Computed values

CsTlGeO4 (P21/m) by HSE06 => calculated VBM–CBM gap 2.79 eV